When a C atom (in C7H7O; bonded to 3 C) of reacted benzaldehyde (turned into C7H7O (with H from the slab, on Si)) on hydrogen-passivated Si(100)-2×1 surface with a single H on every dimer atom (coverage = 0.85/nm2) is calculated with r2SCAN on r2SCAN+rVV10 geometries (remark: other products may be lower), the ground-state q_Bader(C) is -0.09 e, the Bader charge of C with the core hole (hole charge included) is -1.21 e and the adsorbate Bader electron gain in the core-hole state (overstates charge transfer) is 0.10.